## orthorhombic Y2NiGe6 [Amm2]
r2SCAN-L results
remark: doubtful: the k-mesh, or the interpolation on it, may be too coarse
density of states within about 0.2 eV of the Fermi level: 0.255 states/eV per atom

## trigonal Sn2S3Te [P3m1], ε = +3% along [1-100], all other strain components zero
PBEsol+D3(BJ) results
density of states within about 0.2 eV of the Fermi level: 0.246 states/eV per atom

## MnPtPdCu [F-43m]
HSE results
remark: not the ground state
density of states within about 0.2 eV of the Fermi level: 0.163 states/eV per atom
spin polarisation near the Fermi level: -2.39 %
largest spin moment on one atom: 4.392 μB

## orthorhombic Ta4Al [Fmmm]
vdW-DF2 results
density of states within about 0.2 eV of the Fermi level: 1.119 states/eV per atom